{"formula": "Au2Cu", "sg": "Cmcm", "xc": "WC", "density of states N(E) averaged over approximately E_F ± 0.4 eV [states/eV per atom]": 0.291}
{"formula": "tetragonal NbRu₅CoAl₅", "sg": "I-4m2, #119", "xc": "HSE12s", "density of states N(E) averaged over approximately E_F ± 0.4 eV [states/eV per atom]": 0.318}